Compound, Space group, System, Functional, Remark, Result, lab value
K2LiVO4, C2/m, (110) surface, r2SCAN meta-GGA, -, ionization potential 5.1 eV, -
(BrOF2)(AsF6), Pna21, -, HSE06 hybrid DFT, -, computed band gap 5.9 eV, -
proustite (Ag3AsS3), -, (11-20) slab, r2SCAN meta-GGA, perhaps lowered by a distortion, surface energy 0.3 J/m2, -
cubic inverse perovskite Ca3GeO, -, -, r2SCAN meta-GGA, -, bulk modulus 65 GPa, -
Sr5Nb4O15, "P-3c1, trigonal", -, HSE06 hybrid DFT, -, formation energy -3.0 eV/atom, -
AlCr2S4, "Fd-3m, cubic", -, r2SCAN meta-GGA, the magnetic order is undecided, magnetic moment 1.0 μB/atom, -
Cu2InAlS4, "I-4, tetragonal", -, HSE06 hybrid DFT, -, computed least direct gap 2.07 eV; computed band gap with spin-orbit coupling 2.05 eV, -
Mn5O8, "C2/m, monoclinic", -, the RPA on the spins' coupling (on r2SCAN+U's orbitals), -, lead of parallel spins by the RPA -30 meV per magnetic atom, -
La2Pt2O7, "Fd-3m, cubic", -, HSE06 hybrid DFT, -, computed band gap 2.5 eV, -
Mn3P, "I-4, tetragonal", -, r2SCAN meta-GGA, -, largest atomic moment 3.41 μB; magnetisation 0.00 T; size of the spin polarisation at Fermi level 0.00 %; lead of parallel spins over the best other order -56 meV per magnetic atom, -
antiperovskite Ti3InC, "Pm-3m, cubic", (111) slab, r2SCAN meta-GGA, -, surface energy 2.4 J/m2, -
Ag2HgSnSe2S2, "Pc, monoclinic", (230) slab, r2SCAN+rVV10, -, surface energy 0.4 J/m2, -
Mn3Ga2Al2, "C2/m, monoclinic", (20-3) slab, r2SCAN meta-GGA, -, surface energy 1.4 J/m2, -
α-MnMoO4, -, -, HSE06 hybrid DFT, -, formation energy -2.0 eV/atom, "formation enthalpy = -1191.6 kJ/mol (monoclinic, 298 K)"
CaC2, "I4/mmm, tetragonal", -, derived from r2SCAN and from AFQMC on cohesion (with the RPA's size correction), -, cohesive energy by AFQMC per volume 0.3643 eV/Å³, -
Sc2Fe3Al, P63/mmc, (0001) surface, r2SCAN meta-GGA, -, surface energy 2.0 J/m2, -
SrAsF5, "Pbcm, orthorhombic", -, r2SCAN meta-GGA, -, bulk modulus 41 GPa, -
Mg2Rh3Bi, "P-3m1, trigonal", -, r2SCAN meta-GGA, -, magnetic moment 0.0 μB/atom, -
Pd3Se2, "R32, rhombohedral", -, r2SCAN meta-GGA, -, computed band gap 0.0 eV, -
AgCdGaTe3, "Cm, monoclinic", (112) slab, r2SCAN+rVV10, -, surface energy 0.4 J/m2, -
Ba(OCN)I, "Pnma, orthorhombic", -, "diffusion Monte Carlo on cohesion (with LDA's fixed nodes, against r2SCAN)", -, correction by diffusion Monte Carlo to the cohesive energy 0.02 eV per atom, -
ZnIrF6, "R-3, rhombohedral", -, the RPA on formation and cohesion (on r2SCAN's orbitals), -, cohesive energy by the RPA 3.41 eV per atom; formation energy by the RPA -1.83 eV per atom, -
Cu4TiS4, "I-42m, tetragonal", -, HSE06 hybrid DFT, -, computed least direct gap 2.74 eV, -
MgVO3, "Cmcm, orthorhombic", -, r2SCAN+U, the magnetic order is undecided, largest atomic moment 0.72 μB; magnetisation 0.00 T; lead of parallel spins over the best other order 0.0 meV per magnetic atom, -